Simulation summary

compound  symmetry  case  functional  minimum optical phonon frequency ω_min at the Γ point (imaginary modes negative) [cm⁻¹]
RuMo2N3  Cmc21, No. 36  -  MACE-MPA-0 (machine-learned potential)  59.45
Zn4RbAs3  P4/mmm, No. 123  +1.5% biaxial strain in the (001) plane, other dimensions held  GGA-PBE  29.75
Ga2SiTe  P3m1, No. 156  +1% biaxial strain in the (0001) plane  PET-OMat-S+D3(BJ) (machine-learned potential)  45.70
ordered W0.5Mo0.5SiC2  P3m1, No. 156  -  PET-OMAD-S (machine-learned potential)  77.58